Simulation summary

r2SCAN run on Zr4PtN2 [Cmcm, No. 63] finished: real dielectric function ε_1(633 nm) = 0.79, imaginary part of the relative permittivity at 633 nm = 16